Relaxed structures from a DFT study of these cases:
- C on O's site with added H near the interface of amorphous HfO2 on amorphous InGa3Zn2O8
- C on O's site near the interface of amorphous HfO2 on amorphous InGa3Zn2O8

They can include metastable forms and reference structures, such as a clean host or a free molecule. Learned potentials proposed many of the starting structures, and made any amorphous part.

A periodic cell (CGa30Hf40In10O159Zn20, charge +6), relaxed in r2SCAN:
260
Lattice="11 0 0 0 11 0 0 0 25.96" pbc="T T T"
Ga 0.913 4.87 0.232
O 0.619 1.365 0.476
Ga 1.89 9.324 0.566
O 4.447 10.919 0.666
O 4.576 5.684 0.774
O 0.649 7.984 0.76
O 3.526 8.423 0.944
Zn 4.897 1.83 0.992
In 9.671 2.421 1.03
O 10.304 5.809 0.951
O 7.724 9.898 1.353
O 1.892 5.603 1.682
O 7.29 5.831 1.722
Zn 7.327 0.788 1.765
Zn 7.2 7.927 1.794
In 9.838 9.825 1.832
O 1.077 10.339 1.91
Ga 1.475 1.318 2.149
O 3.27 1.949 2.119
Zn 5.762 4.573 2.075
Ga 4.627 9.763 2.131
O 6.279 2.645 2.172
Zn 2.804 3.848 2.305
Ga 0.52 6.831 2.276
O 9.197 7.776 2.329
O 9.398 0.851 2.441
O 0.916 3.17 2.495
In 3.507 6.813 2.49
O 9.002 3.651 2.595
Ga 8.982 5.519 2.564
O 5.397 8.083 2.815
O 5.848 0.068 3.039
O 1.688 7.872 3.268
O 4.17 4.792 3.388
O 3.414 10.136 3.473
Zn 7.6 2.834 3.632
O 10.658 5.8 3.572
Zn 4.072 1.003 3.723
Ga 1.529 9.717 3.689
O 1.234 0.771 4.012
Ga 0.422 4.158 3.957
O 10.384 9.67 4.019
O 8.274 6.013 4.348
In 10.163 0.841 4.447
In 9.211 7.92 4.461
Ga 6.867 10.654 4.494
O 3.719 6.996 4.695
Ga 5.659 7.842 4.656
O 7.279 8.894 4.728
O 8.116 1.038 4.851
O 10.531 2.974 5.056
O 1.741 4.896 5.15
Ga 3.599 5.147 5.17
O 3.598 2.008 5.266
O 6.828 3.426 5.29
Ga 7.329 5.141 5.628
O 1.803 9.566 5.588
O 5.963 6.36 5.682
Ga 3.017 8.253 5.828
O 5.963 0.397 5.939
In 1.91 1.098 6.046
Zn 5.089 2.806 6.14
O 4.791 8.764 6.22
Zn 0.906 6.213 6.338
O 10.278 7.647 6.296
O 10.87 0.284 6.511
Ga 7.544 1.419 6.627
Zn 0.14 9.349 6.621
Ga 10.531 3.526 6.792
O 4.191 4.466 6.799
Ga 4.888 10.415 7.021
O 10.602 5.226 7.342
O 2.278 7.326 7.263
O 9.058 2.531 7.428
O 7.888 5.361 7.447
Zn 6.152 7.229 7.369
O 3.218 0.079 7.461
O 0.797 2.369 7.584
Ga 9.28 6.678 7.598
O 8.433 0.097 7.718
O 6.306 2.351 7.686
O 7.828 8.008 7.876
Ga 10.094 1.018 8.075
Ga 7.598 9.681 8.54
O 0.63 9.599 8.607
O 5.848 10.291 8.581
Ga 4.295 4.535 8.655
O 4.925 6.65 8.7
In 7.718 3.607 8.758
Ga 3.169 7.269 8.877
Ga 2.322 10.35 8.881
Zn 1.891 2.76 9.024
Zn 5.489 1.301 9.133
O 3.847 2.779 9.223
O 10.123 7.066 9.268
O 2.838 5.534 9.509
O 3.397 8.997 9.56
O 5.931 4.462 9.692
O 1.875 0.763 9.94
Ga 0.136 8.446 9.921
O 9.998 1.217 9.997
O 9.239 4.063 10.126
O 7.129 2 10.24
O 8.387 9.916 10.257
In 6.166 6.38 10.427
Ga 9.563 5.805 10.523
O 6.196 8.442 10.638
O 4.774 0.458 10.731
Ga 4.776 9.632 10.738
Ga 8.329 0.731 10.762
O 1.532 3.437 10.822
O 1.429 7.443 10.837
Ga 1.732 5.437 10.973
Zn 0.462 0.299 11.126
O 8.144 6.775 11.067
In 3.248 1.806 11.213
Zn 5.926 3.151 11.254
Ga 7.892 8.583 11.449
In 10.507 3.094 11.617
O 10.951 5.307 11.626
O 10.921 9.477 11.577
O 7.161 4.309 12.232
O 4.3 3.279 12.285
Ga 0.936 8.178 12.523
O 4.463 9.102 12.482
O 8.13 0.572 12.593
O 5.878 6.097 12.603
O 10.954 1.342 12.722
O 2.613 0.631 12.805
O 2.291 5.822 12.774
C 6.629 5.125 13.02
Ga 3.103 4.201 13.308
O 7.734 8.598 13.257
O 10.568 7.299 13.35
Zn 5.84 8.128 13.391
Zn 9.886 10.811 13.45
O 1.466 3.438 13.633
O 9.724 3.96 13.601
Hf 0.173 5.358 13.733
Zn 3.367 10.042 13.654
O 2.047 8.476 13.954
Hf 1.62 1.455 14.319
O 6.819 4.986 14.303
Hf 7.289 0.736 14.419
Zn 8.964 7.692 14.517
O 4.016 5.081 14.671
Hf 3.087 6.975 14.862
O 0.323 10.847 14.917
O 5.778 2.024 15.007
O 4.929 7.803 15.062
O 9.744 5.904 15.25
O 5.898 10.456 15.195
O 8.755 10.649 15.18
O 8.502 2.17 15.305
O 1.407 5.77 15.341
Hf 8.643 4.186 15.364
O 2.84 10.736 15.442
O 3.258 2.336 15.453
Hf 5.228 3.836 15.63
O 0.632 2.173 16.043
O 7.889 7.837 16.182
Hf 4.537 0.664 16.325
Hf 9.952 1.024 16.254
Hf 1.251 9.523 16.37
Hf 6.113 8.837 16.489
O 2.612 7.877 16.592
O 6.947 4.51 16.654
O 10.789 7.945 16.677
Hf 0.1 5.915 16.902
O 9.905 4.179 16.988
Hf 2.178 2.884 17.234
O 4.327 3.819 17.35
O 10.4 10.396 17.418
O 4.68 9.86 17.54
O 5.979 1.248 17.681
O 5.42 7.339 17.765
Hf 9.107 8.621 17.761
O 1.601 4.687 17.894
O 3.474 1.508 17.969
O 7.427 9.776 17.952
O 2.056 10.064 18.034
O 9.458 1.696 18.065
Hf 6.759 5.916 18.1
Hf 3.49 8.207 18.485
O 1.069 1.958 18.702
O 8.35 6.924 18.729
Hf 10.346 3.446 18.945
O 10.72 5.823 18.91
Hf 5.239 2.797 18.955
O 1.592 7.685 19.174
Hf 6.553 0.104 19.412
Hf 10.13 0.24 19.395
O 5.93 4.805 19.409
Hf 2.725 0.43 19.541
O 3.668 6.365 19.54
O 10.076 8.954 19.506
O 8.742 4.361 19.799
O 6.974 2.172 19.873
Hf 1.684 5.726 19.882
O 4.726 0.973 20.097
O 3.469 9.504 20.104
O 8.38 10.897 20.306
O 0.855 10.841 20.378
O 9.953 2.013 20.545
O 4.115 3.415 20.486
O 0.647 3.986 20.47
Hf 9.445 6.222 20.491
Hf 0.837 8.8 20.706
O 6.215 9.722 20.96
O 2.433 1.621 21.237
Hf 4.619 5.31 21.183
O 0.285 6.806 21.304
Hf 7.768 3.293 21.394
O 8.21 7.548 21.385
Hf 0.617 2.267 21.648
O 2.582 5.61 21.715
O 6.57 4.864 21.895
Hf 4.442 9.049 21.932
Hf 8.146 9.533 21.886
O 5.294 7.14 21.978
O 10.289 9.452 22.021
Hf 4.267 2.037 22.131
O 2.334 8.425 22.131
O 9.036 5.188 22.221
O 6.293 2.186 22.517
O 4.267 10.963 22.564
O 4.222 4.013 22.929
Hf 7.189 6.567 22.916
O 8.755 2.705 23.076
Hf 1.698 6.75 23.141
O 0.554 3.448 23.233
O 0.463 0.918 23.319
O 7.209 8.605 23.49
O 8.69 10.681 23.541
Hf 10.692 10.144 23.842
Hf 9.687 4.33 23.977
O 0.382 8.196 23.994
O 3.245 1.733 24.095
O 4.325 8.891 24.061
Hf 7.159 2.121 24.437
O 3.175 6.331 24.422
O 0.367 5.767 24.512
O 5.867 5.897 24.49
O 8.647 6.327 24.517
O 6.117 0.262 24.645
Hf 3.973 10.841 24.602
Hf 1.329 2.163 24.754
Hf 4.196 4.435 24.847
O 1.966 10.324 25.002
O 8.139 3.796 25.242
Hf 7.515 9.909 25.185
O 5.49 2.965 25.406
Hf 10.231 7.321 25.405
Hf 4.705 7.423 25.404
O 9.624 9.344 25.546
O 10.754 3.487 25.586
O 2.403 3.8 25.626
Zn 7.303 5.433 25.815
O 8.222 1.146 25.912
O 6.415 8.266 25.945

A periodic cell (CGa30Hf40In10O159Zn20, charge +6), relaxed in r2SCAN:
260
Lattice="11 0 0 0 11 0 0 0 25.96" pbc="T T T"
Ga 0.92 4.854 0.24
O 0.623 1.365 0.481
Ga 1.895 9.319 0.57
O 4.46 10.919 0.668
O 4.581 5.675 0.776
O 0.64 7.991 0.769
O 3.533 8.419 0.942
Zn 4.907 1.83 0.998
In 9.657 2.422 1.022
O 10.315 5.804 0.955
O 7.732 9.882 1.347
O 1.902 5.607 1.68
O 7.301 5.83 1.72
Zn 7.335 0.771 1.771
Zn 7.207 7.92 1.788
In 9.848 9.818 1.827
O 1.089 10.341 1.913
Ga 1.481 1.328 2.148
O 3.28 1.954 2.125
Zn 5.765 4.581 2.069
Ga 4.635 9.77 2.135
O 6.273 2.659 2.19
Zn 2.822 3.856 2.315
Ga 0.528 6.832 2.278
O 9.198 7.771 2.342
O 9.4 0.846 2.433
O 0.933 3.185 2.498
In 3.513 6.821 2.493
O 9.004 3.65 2.6
Ga 8.989 5.52 2.572
O 5.407 8.092 2.813
O 5.86 0.074 3.048
O 1.696 7.876 3.27
O 4.176 4.816 3.403
O 3.426 10.143 3.482
Zn 7.595 2.849 3.641
O 10.665 5.806 3.577
Zn 4.079 1.015 3.732
Ga 1.536 9.724 3.689
O 1.236 0.784 4.008
Ga 0.438 4.17 3.961
O 10.386 9.677 4.023
In 10.165 0.851 4.438
O 8.279 6.01 4.361
In 9.204 7.93 4.465
Ga 6.869 10.681 4.519
O 3.735 7.028 4.707
Ga 5.661 7.863 4.654
O 8.123 1.066 4.847
O 7.279 8.919 4.753
O 10.544 2.99 5.06
O 1.747 4.921 5.163
Ga 3.605 5.178 5.183
O 3.598 2.039 5.266
O 6.863 3.419 5.344
O 1.799 9.584 5.586
Ga 7.334 5.16 5.658
O 5.98 6.391 5.694
Ga 3.03 8.29 5.835
O 5.962 0.459 5.947
In 1.9 1.135 6.038
Zn 5.079 2.823 6.174
O 4.803 8.812 6.232
Zn 0.907 6.247 6.343
O 10.265 7.677 6.305
O 10.867 0.322 6.514
Ga 7.548 1.518 6.61
Zn 0.128 9.384 6.609
Ga 10.535 3.569 6.787
O 4.21 4.5 6.811
Ga 4.891 10.473 7.036
O 2.287 7.353 7.261
O 3.208 0.116 7.45
O 10.608 5.262 7.354
Zn 6.147 7.324 7.351
O 9.058 2.601 7.452
O 7.892 5.402 7.473
O 0.791 2.405 7.583
Ga 9.28 6.715 7.618
O 8.43 0.17 7.702
O 6.317 2.392 7.734
O 7.825 8.056 7.933
Ga 10.091 1.073 8.08
Ga 7.604 9.761 8.533
O 0.623 9.624 8.594
O 5.846 10.339 8.595
Ga 4.32 4.58 8.671
O 4.942 6.708 8.693
In 7.712 3.658 8.8
Ga 3.18 7.305 8.872
Ga 2.306 10.388 8.864
Zn 1.908 2.802 9.002
Zn 5.506 1.39 9.199
O 3.856 2.827 9.22
O 10.135 7.096 9.276
O 2.86 5.573 9.507
O 3.388 9.037 9.544
O 5.945 4.534 9.734
O 1.842 0.797 9.918
Ga 0.157 8.475 9.916
O 9.973 1.304 10.012
O 9.119 4.155 10.262
O 8.341 10.039 10.26
O 7.084 2.156 10.389
In 6.239 6.474 10.379
Ga 9.581 5.886 10.576
O 4.761 0.489 10.727
O 6.182 8.495 10.688
Ga 4.757 9.674 10.715
Ga 8.3 0.846 10.804
O 1.537 3.465 10.8
O 1.445 7.479 10.841
Ga 1.756 5.467 10.967
Zn 0.458 0.33 11.149
O 8.175 6.889 11.1
In 3.229 1.819 11.193
Zn 5.931 3.386 11.437
Ga 7.896 8.694 11.449
In 10.523 3.118 11.605
O 10.989 5.334 11.609
O 10.904 9.498 11.567
O 4.248 3.217 12.33
O 6.128 5.376 12.306
Ga 0.903 8.19 12.526
O 4.419 9.186 12.472
O 8.132 0.643 12.625
O 2.507 0.63 12.749
O 10.913 1.358 12.736
O 2.325 5.843 12.766
O 7.788 8.828 13.247
Ga 3.092 4.21 13.312
C 6.82 5.099 13.34
O 10.538 7.287 13.316
O 9.727 3.972 13.522
Zn 9.857 10.79 13.465
O 1.438 3.458 13.598
Zn 5.885 8.699 13.553
Zn 3.243 10.068 13.611
Hf 0.202 5.361 13.729
O 6.752 3.867 13.797
O 7.579 5.874 13.978
O 2.025 8.466 13.956
Hf 1.575 1.478 14.297
Hf 7.304 0.73 14.448
Zn 8.849 7.572 14.404
O 4.104 5.083 14.616
Hf 3.136 6.971 14.829
O 0.312 10.843 14.912
O 4.991 7.767 15.008
O 5.684 1.802 15.093
O 5.936 10.311 15.144
O 9.854 5.859 15.249
O 8.751 10.654 15.226
O 8.489 2.175 15.328
Hf 8.613 4.216 15.251
O 1.471 5.746 15.333
O 3.217 2.381 15.401
O 2.822 10.741 15.423
Hf 5.138 3.667 15.558
O 0.618 2.183 16.033
O 7.929 7.793 16.169
Hf 9.941 1.027 16.263
Hf 4.533 0.53 16.354
O 6.848 4.587 16.4
Hf 1.24 9.492 16.36
Hf 6.157 8.752 16.517
O 2.654 7.866 16.564
O 10.839 7.904 16.709
Hf 0.127 5.863 16.888
O 9.835 4.171 16.988
Hf 2.186 2.836 17.227
O 4.327 3.736 17.332
O 10.408 10.371 17.416
O 4.696 9.784 17.528
O 5.987 1.168 17.703
Hf 9.136 8.572 17.747
O 5.426 7.266 17.751
O 3.47 1.431 17.941
O 1.594 4.622 17.896
Hf 6.773 5.843 18.009
O 7.436 9.709 17.966
O 2.069 10.017 18.021
O 9.444 1.665 18.08
Hf 3.49 8.153 18.474
O 1.064 1.894 18.688
O 8.344 6.864 18.694
Hf 5.242 2.736 18.942
Hf 10.341 3.417 18.919
O 10.727 5.788 18.905
O 1.604 7.64 19.173
O 5.962 4.731 19.328
Hf 6.569 0.06 19.424
Hf 10.146 0.207 19.391
Hf 2.725 0.381 19.539
O 3.674 6.303 19.517
O 10.083 8.897 19.505
O 8.754 4.318 19.802
O 6.979 2.124 19.878
Hf 1.681 5.68 19.881
O 4.723 0.934 20.097
O 3.493 9.459 20.089
O 8.398 10.854 20.303
O 0.867 10.787 20.376
O 9.961 1.974 20.545
O 4.128 3.384 20.472
O 0.653 3.945 20.456
Hf 9.435 6.19 20.467
Hf 0.831 8.75 20.702
O 6.223 9.695 20.978
O 2.432 1.593 21.225
Hf 4.624 5.279 21.155
O 0.283 6.763 21.303
Hf 7.771 3.259 21.386
O 8.206 7.521 21.369
Hf 0.618 2.245 21.643
O 2.591 5.583 21.707
O 6.57 4.84 21.854
Hf 4.444 9.019 21.93
Hf 8.155 9.5 21.887
O 5.293 7.109 21.969
O 10.294 9.416 22.023
Hf 4.266 2.008 22.12
O 2.339 8.393 22.122
O 9.026 5.17 22.218
O 6.292 2.164 22.517
O 4.26 10.937 22.561
O 4.228 3.99 22.915
Hf 7.193 6.536 22.9
O 8.754 2.686 23.076
Hf 1.704 6.721 23.136
O 0.554 3.431 23.229
O 0.465 0.899 23.322
O 7.222 8.571 23.491
O 8.696 10.658 23.538
Hf 10.699 10.123 23.837
Hf 9.691 4.314 23.97
O 0.402 8.178 23.998
O 3.249 1.718 24.09
O 4.328 8.872 24.061
Hf 7.159 2.102 24.434
O 3.184 6.309 24.416
O 0.375 5.749 24.513
O 5.875 5.873 24.484
O 8.656 6.306 24.513
O 6.123 0.239 24.636
Hf 3.98 10.825 24.6
Hf 1.333 2.149 24.753
Hf 4.2 4.415 24.83
O 1.973 10.317 25.005
O 8.148 3.776 25.247
Hf 7.52 9.886 25.179
O 5.496 2.95 25.404
Hf 10.24 7.303 25.399
Hf 4.71 7.403 25.403
O 9.629 9.326 25.54
O 10.758 3.479 25.586
O 2.408 3.788 25.622
Zn 7.314 5.419 25.812
O 8.216 1.132 25.916
O 6.418 8.249 25.941

A periodic cell (CGa30Hf40In10O159Zn20, charge +6), relaxed in HSE06:
260
Lattice="11 0 0 0 11 0 0 0 25.96" pbc="T T T"
Ga 0.916 4.873 0.219
O 0.631 1.384 0.496
Ga 1.893 9.325 0.581
O 4.472 10.925 0.668
O 4.58 5.691 0.772
O 0.645 7.995 0.759
O 10.31 5.824 0.943
O 3.533 8.428 0.943
Zn 4.899 1.842 1.002
In 9.681 2.416 1.038
O 7.748 9.894 1.333
O 1.896 5.609 1.662
O 7.305 5.835 1.721
Zn 7.34 0.776 1.761
Zn 7.208 7.93 1.788
In 9.844 9.822 1.843
O 1.072 10.343 1.92
O 3.272 1.957 2.128
Zn 5.764 4.589 2.073
Ga 4.635 9.777 2.133
Ga 1.481 1.328 2.166
O 6.274 2.661 2.192
Zn 2.804 3.86 2.309
Ga 0.529 6.831 2.263
O 9.409 0.846 2.447
O 9.199 7.789 2.35
O 0.936 3.176 2.526
In 3.507 6.824 2.484
O 9.009 3.656 2.584
Ga 8.992 5.523 2.568
O 5.397 8.098 2.813
O 5.866 0.071 3.046
O 1.706 7.875 3.24
O 4.157 4.824 3.392
O 3.418 10.154 3.464
Zn 7.606 2.854 3.637
O 10.669 5.803 3.555
Zn 4.074 1.018 3.728
Ga 1.542 9.716 3.685
O 1.234 0.777 4.026
Ga 0.422 4.17 3.968
O 10.378 9.675 4.031
In 10.168 0.84 4.448
O 8.298 6.013 4.361
In 9.198 7.933 4.465
Ga 6.874 10.682 4.513
Ga 5.659 7.869 4.646
O 3.732 7.02 4.703
O 7.277 8.921 4.736
O 8.13 1.058 4.859
O 10.532 2.986 5.062
O 1.737 4.918 5.163
Ga 3.588 5.176 5.172
O 3.609 2.011 5.285
O 6.854 3.445 5.316
Ga 7.338 5.169 5.649
O 1.798 9.546 5.57
O 5.998 6.41 5.684
Ga 3.032 8.27 5.841
O 5.973 0.441 5.948
In 1.902 1.14 6.043
Zn 5.098 2.834 6.155
O 4.799 8.81 6.217
O 10.244 7.67 6.304
Zn 0.908 6.228 6.369
O 10.875 0.316 6.524
Ga 7.553 1.477 6.622
Zn 0.136 9.372 6.601
Ga 10.536 3.549 6.791
O 4.214 4.504 6.795
Ga 4.886 10.466 7.023
O 2.298 7.336 7.268
Zn 6.133 7.326 7.347
O 3.197 0.086 7.436
O 10.599 5.243 7.35
O 9.065 2.577 7.46
O 7.899 5.386 7.463
O 0.812 2.404 7.565
Ga 9.273 6.704 7.614
O 8.434 0.139 7.699
O 6.336 2.383 7.72
O 7.815 8.043 7.947
Ga 10.08 1.05 8.08
Ga 7.594 9.747 8.539
O 0.644 9.593 8.584
O 5.843 10.332 8.578
Ga 4.318 4.566 8.656
O 4.94 6.702 8.697
In 7.718 3.645 8.79
Ga 3.179 7.286 8.884
Ga 2.313 10.372 8.863
Zn 1.91 2.776 9.008
Zn 5.505 1.384 9.187
O 3.86 2.817 9.216
O 10.131 7.072 9.272
O 2.869 5.548 9.505
O 3.384 9.021 9.554
O 5.95 4.529 9.705
O 1.848 0.778 9.921
Ga 0.177 8.438 9.893
O 9.957 1.272 10.003
O 9.118 4.133 10.261
O 8.3 10.033 10.274
O 7.078 2.144 10.378
In 6.241 6.457 10.363
Ga 9.576 5.865 10.571
O 4.746 0.472 10.706
O 6.162 8.465 10.699
Ga 4.75 9.66 10.721
Ga 8.284 0.837 10.812
O 1.519 3.45 10.796
O 1.456 7.434 10.815
Ga 1.753 5.435 10.957
Zn 0.436 0.31 11.126
O 8.168 6.877 11.068
In 3.231 1.794 11.193
Zn 5.916 3.386 11.406
Ga 7.876 8.67 11.444
O 10.942 9.46 11.521
In 10.522 3.116 11.616
O 10.982 5.319 11.608
O 4.234 3.213 12.305
O 6.164 5.332 12.288
Ga 0.917 8.157 12.497
O 4.437 9.214 12.483
O 8.119 0.656 12.636
O 10.917 1.351 12.716
O 2.518 0.647 12.765
O 2.318 5.82 12.753
O 7.787 8.807 13.238
Ga 3.093 4.202 13.307
C 6.832 5.073 13.336
O 10.556 7.276 13.31
O 9.736 3.963 13.533
Zn 9.85 10.834 13.486
O 1.444 3.454 13.608
Zn 5.885 8.699 13.564
Zn 3.231 10.067 13.61
Hf 0.209 5.355 13.728
O 6.749 3.862 13.821
O 2.047 8.442 13.918
O 7.587 5.855 13.96
Hf 1.581 1.48 14.309
Zn 8.852 7.565 14.4
Hf 7.297 0.749 14.463
O 4.095 5.076 14.615
Hf 3.132 6.971 14.837
O 0.312 10.857 14.928
O 4.989 7.767 15.018
O 5.679 1.809 15.116
O 9.86 5.857 15.247
O 5.942 10.323 15.155
O 8.752 10.678 15.225
O 8.49 2.184 15.343
Hf 8.617 4.221 15.259
O 1.469 5.754 15.333
O 3.217 2.376 15.416
O 2.814 10.741 15.43
Hf 5.14 3.675 15.57
O 0.621 2.192 16.039
O 7.929 7.805 16.177
Hf 9.945 1.037 16.274
Hf 4.525 0.531 16.368
O 6.848 4.601 16.406
Hf 1.237 9.502 16.38
Hf 6.154 8.759 16.524
O 2.643 7.876 16.562
O 10.833 7.909 16.721
Hf 0.124 5.867 16.891
O 9.833 4.183 16.996
Hf 2.188 2.839 17.235
O 4.325 3.732 17.339
O 10.405 10.376 17.42
O 4.686 9.782 17.517
O 5.979 1.166 17.719
O 5.427 7.274 17.759
Hf 9.13 8.575 17.757
O 1.582 4.624 17.897
O 3.468 1.434 17.952
Hf 6.768 5.851 18.017
O 7.428 9.707 17.976
O 2.073 10.019 18.034
O 9.453 1.669 18.088
Hf 3.486 8.158 18.478
O 1.066 1.902 18.687
O 8.345 6.864 18.7
Hf 10.351 3.418 18.925
O 10.727 5.792 18.911
Hf 5.241 2.738 18.953
O 1.607 7.647 19.182
O 5.967 4.729 19.327
Hf 6.573 0.07 19.437
Hf 10.155 0.213 19.396
O 3.667 6.303 19.517
O 10.083 8.913 19.507
Hf 2.732 0.382 19.551
O 8.766 4.316 19.817
O 6.975 2.129 19.891
Hf 1.677 5.688 19.885
O 4.725 0.944 20.107
O 3.519 9.465 20.084
O 8.404 10.859 20.303
O 0.879 10.784 20.375
O 9.987 1.97 20.543
O 4.135 3.392 20.482
O 0.656 3.951 20.462
Hf 9.432 6.189 20.471
Hf 0.82 8.752 20.707
O 6.233 9.712 20.99
O 2.435 1.6 21.228
Hf 4.616 5.288 21.162
O 0.281 6.767 21.303
Hf 7.754 3.281 21.394
O 8.212 7.528 21.373
Hf 0.625 2.253 21.652
O 2.589 5.598 21.709
O 6.559 4.862 21.854
Hf 4.452 9.033 21.933
Hf 8.162 9.507 21.887
O 5.292 7.123 21.963
O 10.297 9.43 22.025
Hf 4.266 2.017 22.129
O 2.342 8.402 22.112
O 9.007 5.18 22.223
O 6.286 2.19 22.531
O 4.264 10.948 22.569
O 4.218 4 22.918
Hf 7.189 6.552 22.9
O 8.748 2.699 23.068
Hf 1.711 6.74 23.135
O 0.546 3.433 23.239
O 0.471 0.909 23.333
O 7.226 8.582 23.488
O 8.705 10.656 23.542
Hf 10.703 10.132 23.84
Hf 9.687 4.322 23.968
O 0.408 8.192 23.992
O 3.244 1.721 24.094
O 4.33 8.884 24.061
Hf 7.157 2.125 24.441
O 3.186 6.326 24.419
O 0.374 5.761 24.503
O 5.87 5.893 24.483
O 8.661 6.329 24.507
O 6.136 0.254 24.646
Hf 3.985 10.835 24.605
Hf 1.333 2.163 24.762
Hf 4.2 4.436 24.829
O 1.985 10.327 25.024
O 8.13 3.808 25.213
Hf 7.527 9.892 25.174
O 5.486 2.967 25.407
Hf 10.246 7.316 25.392
Hf 4.71 7.418 25.406
O 9.638 9.334 25.538
O 10.749 3.491 25.594
O 2.405 3.803 25.611
Zn 7.322 5.449 25.807
O 8.227 1.175 25.925
O 6.421 8.259 25.941
